When Ta2B on 4H-SiC(0001) is calculated with r²SCAN, the interface energy is 2.53 J/m^2.

We ran r2SCAN with hybrid band edges on the interface between a-Al0.8Sm0.2O1.5 and GaN (remark: a learned potential made the glass; 4f levels left out) and found that its hole injection barrier is 1.394 eV.